Simulation summary

1. amorphous InGaZnO4 (cooled at 270 K/ps), Zn atom (neighbours O at 1.93, 1.94, 1.97 and 2.11 Å; nearest metal Ga at 3.08 Å; 2.49 Å from the defect) at interstitial H (charge +1; as a hydroxyl; nearest metals Zn at 2.5 Å, Zn at 2.5 Å, In at 2.7 Å, Ga at 3.0 Å and Ga at 3.0 Å): LAK on r2SCAN geometries (remark: such values missed their lab check; a learned potential made the glass) nuclear quadrupole coupling constant C_Q of ⁶⁷Zn 20.0 MHz, quadrupole asymmetry parameter η 0.45